DFT results

DFT-HSE06 run on Hf on Mo's site in free-standing monolayer 2H-MoTe2 (remark: a charge is only barely stable; such values missed their lab check) finished: charge-state transition level (+/0) referenced to the VBM = 0.02 eV, donor ionization energy (+/0) = 1.55 eV, charge-state transition energy E(+1/0) on the absolute vacuum scale = -5.19 eV